{"formula": "Ge₄SSe₃", "sg": "Pm, No. 6", "case": "Sb(Ge) (site 1 of 4), x_Sb = 25%", "xc": "rev-vdW-DF2", "lattice constant a [angstrom]": 4.484, "b lattice parameter [angstrom]": 3.752, "length of lattice vector c [angstrom]": 11.17, "average bond length at the dopant site (3 nearest neighbors) [angstrom]": 2.814}
{"formula": "Ti-W-Al compound TiWAl₆", "sg": "Cmmm, No. 65", "xc": "optB88-vdW", "density of states N(E) averaged over approximately EF ± 0.4 eV [states/eV per atom]": 0.265}